First-principles data

r²SCAN+U predicts that Pr4V5Si4O22 [P-1] has a shear modulus G of 81.1 GPa, an E-modulus of 209 GPa, a Poisson's ratio of 0.29, a crystallographic density D_x of 5.17 g/cm^3, a bulk modulus of elasticity of 166 GPa and a universal anisotropy index (5G_V/G_R + K_V/K_R − 6) of 0.31.
DFT-r2SCAN predicts that W2Co3Si [P63/mmc] has an imaginary dielectric function ε_2 (interband only) at 0.5 eV of 89, an imaginary dielectric function ε_2 (interband only) at 0.75 eV of 54, an imaginary dielectric function ε_2 (interband only) at 1 eV of 49, an imaginary dielectric function ε_2 (interband only) at 1.25 eV of 45, an imaginary dielectric function ε_2 (interband only) at 1.5 eV of 33 and an imaginary dielectric function ε_2 (interband only) at 2 eV of 26.